Simulation summary

- Cl-terminated Si(110), reaction GeH2(g) + Cl* → GeH2Cl* (insertion in a surface bond) at a surface Si atom, 1.25 nm² supercell: r2SCAN+rVV10 (remark: includes the strain of a crowded layer) zero-point correction to the activation barrier (from the adsorbed state) 0.05 eV, zero-point correction to the transition-state energy (relative to the separated reactants) 0.12 eV, zero-point correction to the adsorption energy before reaction 0.07 eV, zero-point correction to the reaction energy (from the separated reactants to the product) 0.16 eV
- clean rhodium (111) surface, reaction NMe2* → MeN=CH2* + H* (ligand's decomposition on a metal; following HNMe2 → NMe2* + H), 0.99 nm² supercell: r2SCAN+rVV10 (remark: r2SCAN+rVV10's magnetism here may be an artefact) zero-point correction to the activation barrier -0.12 eV, zero-point correction to the reaction energy -0.12 eV
- H-terminated Si(001)-(2×1), reaction GeCl2(g) + H* → GeHCl2* (insertion in a surface bond) at a surface Ge atom next to Si, cell area 2.36 nm²: r2SCAN+rVV10 zero-point correction to the activation barrier (from the adsorbed state) -0.02 eV, zero-point correction to the transition-state energy (relative to the separated reactants) -0.01 eV, zero-point correction to the adsorption energy before reaction 0.01 eV, zero-point correction to the reaction energy (from the separated reactants to the product) 0.05 eV
- InP(100)-(2×2), ending in P dimers with one H each, etch step *PH + HBr(g) → Br (on 2 In) + *PH-H (HBr splitting its H-Br bond), 1.39 nm² cell: r2SCAN+rVV10 zero-point correction to the activation barrier (from the adsorbed state) -0.04 eV, zero-point correction to the transition-state energy (relative to the separated reactants) -0.03 eV, zero-point correction to the adsorption energy before reaction 0.01 eV, zero-point correction to the reaction energy (from the separated reactants to the product) 0.07 eV
- F/NH-terminated β-Si$_{3}$N$_{4}$(0001) (6.0 F/nm², 6.0 NH/nm²), etch step (*N)2(*NH)SiF + HF(g) + NH3(g) → (*N)2SiF2···*NH2 + NH3(g) (HF adding across the Si-N back bond (to *NH), with NH3 as the proton's relay), cell area 1.50 nm²: r2SCAN+rVV10 zero-point correction to the activation barrier (from the adsorbed state) -0.01 eV, zero-point correction to the transition-state energy (relative to the separated reactants) 0.15 eV, zero-point correction to the co-adsorption energy of both molecules before reaction 0.16 eV, zero-point correction to the reaction energy (from the separated reactants to the separated products) 0.16 eV
- bare ($\bar{1}$11) surface of monoclinic HfO$_{2}$, ligand transfer O* + PCl3 → O-PCl2* + Cl*, which hands Cl to a top Hf atom (originally bonded to 6 O), 1.31 nm² supercell: r2SCAN+rVV10 zero-point correction to the activation barrier (from the adsorbed state) -0.01 eV, zero-point correction to the transition-state energy (relative to the separated reactants) 0.01 eV, zero-point correction to the adsorption energy before reaction 0.02 eV
- Ta(110) with 0.8×10¹⁴ Cl/cm² on its terrace, etch step *TaCl3 + *Cl → TaCl4(g) (the Ta is an adatom, and takes Cl from the terrace), 1.23 nm² supercell: r2SCAN+rVV10 (remark: its electronic state is in doubt) zero-point correction to the activation barrier -0.01 eV
- H-terminated Ge(100)-(2×1) (one H per dimer atom), etch step (*Ge)2(*GeH)GeF + HF(g) + HF(g) → (*Ge)2GeF2 + *GeH2 + HF(g) (HF breaking the Ge-Ge dimer bond, with a second HF as the proton's relay), cell area 1.28 nm²: r2SCAN+rVV10 zero-point correction to the activation barrier (from the adsorbed state) -0.08 eV, zero-point correction to the transition-state energy (relative to the separated reactants) 0.07 eV, zero-point correction to the co-adsorption energy of both molecules before reaction 0.15 eV, zero-point correction to the reaction energy (from the separated reactants to the separated products) 0.01 eV
- α-quartz SiO$_{2}$(0001) with a geminal silanol density of 9.7 × 10^14 OH/cm², etch step (*O)2SiF(OH) + HF(g) → (*O)SiF2(OH) + *OH (HF breaking the Si-O back bond), 1.44 nm² supercell: r2SCAN+rVV10 zero-point correction to the activation barrier (from the adsorbed state) -0.05 eV, zero-point correction to the transition-state energy (relative to the separated reactants) 0.04 eV, zero-point correction to the adsorption energy before reaction 0.09 eV, zero-point correction to the reaction energy (from the separated reactants to the product) 0.10 eV
- otherwise clean GaAs(110), reaction PH3(g) + CH3* → PH2* + CH4(g) (exchange with a surface group; the molecule's H atom bonds to the surface group's C atom, and the rest of the molecule stays on the surface) at a surface Ga atom, a neighbouring As bears H, 1.35 nm² cell: r2SCAN+rVV10 zero-point correction to the activation barrier (from the adsorbed state) -0.09 eV, zero-point correction to the transition-state energy (relative to the separated reactants) -0.01 eV, zero-point correction to the adsorption energy before reaction 0.07 eV, zero-point correction to the reaction energy (from the separated reactants to the separated products) 0.06 eV
- hydroxyl-terminated α-Al$_{2}$O$_{3}$(0001), 15.3 bridging OH per nm², reaction O-H* + Hf(NEt2)4 → O-Hf(NEt2)3* + HNEt2 (first ligand exchange), 1.37 nm² supercell: r2SCAN+rVV10 zero-point correction to the activation barrier (from the adsorbed state) -0.10 eV, zero-point correction to the transition-state energy (relative to the separated reactants) -0.10 eV, zero-point correction to the adsorption energy before reaction 0.00 eV
- bare ($\bar{1}$11) surface of monoclinic ZrO$_{2}$, etch step *Zr + *OH + HBr(g) → *Zr-Br + H2O(g) (HBr turning OH into H2O; once the site has reacted with 1 HBr), 1.33 nm² supercell: r2SCAN+rVV10 zero-point correction to the activation barrier (from the adsorbed state) 0.00 eV, zero-point correction to the transition-state energy (relative to the separated reactants) 0.04 eV, zero-point correction to the adsorption energy before reaction 0.04 eV, zero-point correction to the reaction energy (from the separated reactants to the separated products) 0.07 eV